DFT results

## Cs2AuOH (space group P21/m)
r²SCAN+rVV10 results
net magnetization: 0.0 Bohr magnetons per atom